Calculated properties

With DFT-r2SCAN, we obtain for LiBa2NS (space group P4/mmm) a R at 589 nm of 18.28 %, an optical constant n at 589 nm of 2.443, a k (589 nm) of 0.323, an optical constant n at 193 nm of 2.181 and a k (193 nm) of 1.406.
With DFT-r2SCAN, we obtain for B5N3As2 (space group Imm2) a R at 589 nm of 22.03 %, a k (589 nm) of 0.044, an optical constant n at 193 nm of 3.411 and a k (193 nm) of 1.551.
Calculations on SnHgSe2 (space group Pmmn) with optPBE-vdW yield a R at 589 nm of 55.16 %, an optical constant n at 589 nm of 4.362, an optical constant n at 193 nm of 1.292 and a k (193 nm) of 1.600.
With r2SCAN+D3(BJ), we obtain for Na2ZnOTe (space group P4/mmm) a R at 589 nm of 21.43 %, an optical constant n at 589 nm of 2.613, a k (589 nm) of 0.500, an optical constant n at 193 nm of 1.613 and a k (193 nm) of 1.644.
With sX-LDA, we obtain for SnZnSe2 (space group Pmmn) a R at 589 nm of 44.45 %, an optical constant n at 589 nm of 4.657, an optical constant n at 193 nm of 1.788 and a k (193 nm) of 1.856.
With DFT (LDA), we obtain for CaMg2NBi (space group P4/mmm) a R at 589 nm of 42.72 %, an optical constant n at 589 nm of 4.251, a k (589 nm) of 1.452, an optical constant n at 193 nm of 1.199 and a k (193 nm) of 2.181.
With MN15-L, we obtain for RbK2OCl (space group P4/mbm) a R at 589 nm of 7.054 %, an optical constant n at 589 nm of 1.691, a k (589 nm) of 0.189, an optical constant n at 193 nm of 1.741 and a k (193 nm) of 0.524.
Calculations on CsBC (space group P6_3/mmc) with TM yield a R at 589 nm of 31.66 %, a k (589 nm) of 1.269 and a k (193 nm) of 0.803.